Computed values

harmonic transition-state theory on RPBE//rev-vdW-DF2 predicts that the reaction Mo(C6H6)(CO)3* → Mo(CO)3* + C6H6* on Mo(110) precovered with 9.1 CO per nm² (1.75 nm² cell) (remark: only an estimate, as no saddle converged; may be too fast, as any rise to the separated fragments isn't counted) has a base-10 logarithm of the forward reaction rate constant in s⁻¹ at 200 °C of -51.8, a base-10 logarithm of the forward reaction rate constant in s⁻¹ at 300 °C of -40.5, a base-10 logarithm of the forward reaction rate constant in s⁻¹ at 400 °C of -32.5 and a log10 of the unblocked reaction probability per gas-surface encounter at 300 °C (no blocking by the layer) of -52.7.
harmonic transition-state theory on rev-vdW-DF2 predicts that the loss of one H atom from adsorbed CH2C to the Rh(100) surface, leaving CHC* and H* (remark: this method missed its lab check on barriers) has a base-10 logarithm of the forward reaction rate constant in s⁻¹ at 200 °C of 9.2, a base-10 logarithm of the forward reaction rate constant in s⁻¹ at 300 °C of 9.9, a base-10 logarithm of the forward reaction rate constant in s⁻¹ at 400 °C of 10.4 and a log10 of the backward rate constant in site⁻¹ s⁻¹ at 300 °C and unit coverages of 7.2.
harmonic transition-state theory on rev-vdW-DF2 predicts that the loss of one O atom from adsorbed CHCCCHCO to the Ir(100) surface, leaving CHCCCHC* and O* (remark: this method missed its lab check on barriers) has a base-10 logarithm of the forward reaction rate constant in s⁻¹ at 200 °C of 2.4, a base-10 logarithm of the forward reaction rate constant in s⁻¹ at 300 °C of 4.1, a base-10 logarithm of the forward reaction rate constant in s⁻¹ at 400 °C of 5.3 and a log10 of the backward rate constant in site⁻¹ s⁻¹ at 300 °C and unit coverages of 7.3.